Q: What does DFT-HSE06 give for Li7Pt (No. 225) (remark: doubtful: the k-mesh, or the interpolation on it, may be too coarse)?
A: The density of states within about 0.2 eV of the Fermi energy is 0.247 states/eV per atom.

Task: estimate the vdW-DF-C09 result for HfS6SnV (No. 149).
Answer: density of states within about 0.2 eV of the Fermi energy 0.401 states/eV per atom, spin polarization ratio near the Fermi energy 30.94 % and largest local magnetic moment (spin contribution) 0.789 Bohr magnetons

Task: estimate the DFT-r2SCAN result for BCMo2Ta (No. 26).
Answer: density of states within about 0.2 eV of the Fermi energy 0.488 states/eV per atom

Q: What does r2SCAN+rVV10 give for MnRh4Zr5 (No. 123) (fixed Ti5MnRh4 cell)?
A: The density of states within about 0.2 eV of the Fermi energy is 0.653 states/eV per atom.

Q: What does rev-vdW-DF2 give for S2Se2Sn2Te2V (No. 12)?
A: The density of states within about 0.2 eV of the Fermi energy is 0.539 states/eV per atom, the spin polarization ratio near the Fermi energy is 35.45 % and the largest local magnetic moment (spin contribution) is 0.933 Bohr magnetons.

Q: What does DFT-r2SCAN give for BeHgGe2As4 (I-42m)?
A: The density of states within about 0.2 eV of the Fermi energy is 0.045 states/eV per atom.

Q: What does revTPSS give for BiScZr (No. 139)?
A: The density of states within about 0.2 eV of the Fermi energy is 1.058 states/eV per atom.

Q: What does DFT-PBEsol give for Co4Ga (No. 87)?
A: The density of states within about 0.2 eV of the Fermi energy is 1.345 states/eV per atom, the spin polarization ratio near the Fermi energy is -65.18 %, the largest local magnetic moment (spin contribution) is 1.322 Bohr magnetons, the magneto-crystalline anisotropy energy per atom (positive values indicate an easy axis) is 0.101 meV atom⁻¹, the magneto-crystalline anisotropy energy (MAE) per volume (positive values favour an easy axis) is 1.498 MJ/m³ and the orbital moment m_orb of the most strongly magnetic element is 0.067 Bohr magnetons.

Q: What does optB88-vdW give for I3N3W2 (No. 6) (remark: doubtful)?
A: The density of states within about 0.2 eV of the Fermi energy is 0.325 states/eV per atom.

Task: estimate the DFT-HSE06 result for Ta2Se3 (P21/m) (+1.5% biaxial strain in the (100) plane).
Answer: density of states within about 0.2 eV of the Fermi energy 0.279 states/eV per atom, strain-induced change in total energy 3.927 meV atom⁻¹ and mean in-plane stress σ_∥ (positive = tensile) 2.171 GPa

Task: estimate the LDA (VWN) result for AsAuSr (No. 187).
Answer: density of states within about 0.2 eV of the Fermi energy 0.243 states/eV per atom and Fermi velocity averaged over the Fermi surface 3.728 10⁵ m/s

Task: estimate the WC result for CoCu3Pt2 (No. 47) (under biaxial strain of +0.5% in the (001) plane).
Answer: density of states within about 0.2 eV of the Fermi energy 0.711 states/eV per atom, spin polarization ratio near the Fermi energy -48.71 % and largest local magnetic moment (spin contribution) 1.884 Bohr magnetons

Task: estimate the DFT-PBEsol result for NiPt3Te4 (Fmmm) (+3% biaxial strain in the (001) plane, other dimensions held).
Answer: density of states within about 0.2 eV of the Fermi energy 0.195 states/eV per atom, strain-induced change in total energy 22.07 meV atom⁻¹ and mean in-plane stress σ_∥ (positive = tensile) 4.420 GPa

Q: What does HSEsol+SOC give for Cr4Mg (I4/m) (on the lattice of Cr4Al)?
A: The density of states within about 0.2 eV of the Fermi energy is 0.477 states/eV per atom.

Task: estimate the LAK result for Ge2HfNb3Si2 (No. 6) (+2.4% [001]/[010] shear strain).
Answer: density of states within about 0.2 eV of the Fermi energy 0.501 states/eV per atom

Q: What does SG4 give for molybdenum diphosphide (MoP2) (No. 36) (under biaxial strain of +1.6% in the (001) plane)?
A: The density of states within about 0.2 eV of the Fermi energy is 0.179 states/eV per atom, the strain-induced change in total energy is 8.621 meV atom⁻¹ and the mean in-plane stress σ_∥ (positive = tensile) is 6.095 GPa.

Q: What does PBEsol+D3(BJ) give for BaSb (No. 194)?
A: The density of states within about 0.2 eV of the Fermi energy is 1.290 states/eV per atom and the Fermi velocity averaged over the Fermi surface is 3.051 10⁵ m/s.

Task: estimate the DFT-r2SCAN result for Ir2NiRu5 (No. 166).
Answer: density of states within about 0.2 eV of the Fermi energy 1.468 states/eV per atom

Q: What does DFT-r2SCAN give for Cu3Ti4W (No. 123) (under biaxial strain of -3% in the (100) plane)?
A: The density of states within about 0.2 eV of the Fermi energy is 0.850 states/eV per atom, the spin polarization ratio near the Fermi energy is 5.61 %, the largest local magnetic moment (spin contribution) is 0.736 Bohr magnetons, the strain-induced change in total energy is 14.08 meV atom⁻¹ and the mean in-plane stress σ_∥ (positive = tensile) is -4.290 GPa.

Q: What does AM05 give for Zr6CSb (R-3)?
A: The density of states within about 0.2 eV of the Fermi energy is 0.781 states/eV per atom.

Q: What does N12 give for Pb2SnTe4Zn (No. 10) (fixed Pb2CdSnTe4 cell)?
A: The density of states within about 0.2 eV of the Fermi energy is 0.157 states/eV per atom.

Task: estimate the DFT-PBEsol result for Ir3Ni2 (I4/mmm) (on the lattice of Ir3Rh2).
Answer: density of states within about 0.2 eV of the Fermi energy 1.621 states/eV per atom

Task: estimate the DFT-r2SCAN result for MnNiS2 (No. 115).
Answer: density of states within about 0.2 eV of the Fermi energy 0.481 states/eV per atom and Fermi velocity averaged over the Fermi surface 3.370 10⁵ m/s

Task: estimate the DFT-HSE06 result for B4CrTaTi4 (No. 156).
Answer: density of states within about 0.2 eV of the Fermi energy 0.308 states/eV per atom, spin polarization ratio near the Fermi energy -13.45 % and largest local magnetic moment (spin contribution) 2.984 Bohr magnetons